Simulation summary

hydroxylated α-cristobalite SiO₂(101) (single silanols, 4.9 OH/nm²), C atom (in C7H12NOZr; bonded to H, 2 C and Zr; one of 5 alike) of the adsorbed product of the step O-Zr(C5H5)(NMe2)2* + H2O → O-Zr(C5H5)(NMe2)(OH)* + HNMe2 (earlier: ZrCp(NMe2)3 binds at O-H and loses NMe2 as HNMe2), areal coverage of 0.61 per square nanometer by r2SCAN ΔSCF on r2SCAN+rVV10 geometries (remark: not checked against measurements; the product may have lower forms) → core-level C 1s binding-energy shift (relative to C bonded to H, 2 C and Zr in gaseous ZrCp(NMe2)3) 0.38 eV, initial-state part of the C 1s shift (relative to C bonded to H, 2 C and Zr in gaseous ZrCp(NMe2)3) 0.86 eV, final-state (screening) part of the C 1s shift (relative to C bonded to H, 2 C and Zr in gaseous ZrCp(NMe2)3) -0.48 eV